monoclinic Cs1 Se2 V1 (C2/c, no. 15), ferromagnetic (010) planes stacked antiferromagnetically; r2SCAN (remark: doubtful: it includes the strain energy of another functional's geometry); energy relative to the solution obtained from ferromagnetic initial spins -4.71 meV per V atom
tetragonal Ag1 Cu1 Hg5 (I4mm, no. 107); EV93; near-Fermi-level density of states (DOS, window half-width ≈ 0.2 eV) 0.322 states/eV per atom
monoclinic Ge1 Li2 Se3 (Cc, no. 9); LDA (remark: doubtful: it includes the strain energy of another functional's geometry); formation energy -0.76 eV per atom
rhombohedral Br2 Cs1 F4 Rb1 (R-3m, no. 166); HSE06; calculated Eg (direct) 5.153 eV; elastic stiffness constant C11 11.77 GPa; elastic stiffness constant C12 14.05 GPa; elastic stiffness constant C13 13.46 GPa; elastic stiffness constant C33 48.58 GPa; elastic stiffness constant C44 7.20 GPa
cubic Hf1 Ni2 Sb1 (Fm-3m, no. 225); vdW-DF-C09 (remark: doubtful: it includes the strain energy of another functional's geometry); formation energy -0.36 eV per atom
rhombohedral Co1 Mn3 Sn2 V2 (R3m, no. 160); r2SCAN; formation energy 0.10 eV per atom
rhombohedral B1 In4 P5 (R3m, no. 160); r2SCAN+SOC; average volume per atom 23.0 Å³/atom
tetragonal Cd1 Pb3 Se4 (I-42m, no. 121); MACE-MPA-0 (machine-learned potential); average volume per atom 38.0 Å³/atom
trigonal Al1 As3 In3 N1 (P3m1, no. 156), (0001) biaxial strain, ε = +2.4%; GFN1-xTB (tight binding); average volume per atom 23.2 Å³/atom
tetragonal Fe2 Ga5 In1 Lu8 (I4/mmm, no. 139); PET-OMat-S (machine-learned potential); GH 37.87 GPa; E_VRH 96.60 GPa; elastic stiffness constant C11 129.3 GPa; elastic stiffness constant C12 35.91 GPa; elastic stiffness constant C13 55.52 GPa; elastic stiffness constant C33 94.92 GPa
tetragonal Fe5 Mn1 Pt2 (I4/mmm, no. 139); PET-OMat-S (machine-learned potential); lowest zone-center optical phonon frequency (negative if imaginary) 78.84 cm-1
C7H3IN4 (P21), at 3 GPa; BEEF-vdW (remark: doubtful); hole effective mass mh* harmonically averaged over directions 1.120 m0